Simulation summary

TaNb3C2Se4 in Cm was studied in r2SCAN+D3(BJ), where its mean bond length at the Nb site for 3-fold coordination equals 2.246 Å and its mean bond length at the Ta site for 3-fold coordination equals 2.221 Å.

Within r2SCAN, TaNbC in Cm, no. 8 is found to have a mean bond length at the Nb site for 3-fold coordination of 2.194 Å and a mean bond length at the Ta site for 3-fold coordination of 2.182 Å.